Simulation summary

Nb$_{2}$CAs MAX phase by revTPSS → G$_{iso}$ 129 GPa, Young's modulus (isotropic average) 323 GPa, polycrystalline Poisson's ratio ν 0.253, elastic stiffness c11 348 GPa, elastic stiffness c12 114 GPa, elastic stiffness c13 173 GPa
BaMn$_{2}$P$_{2}$ [I4/mmm] by HSE06 (remark: in its own antiferromagnetic order) → total magnetic moment per atom 0.00 μ_B/atom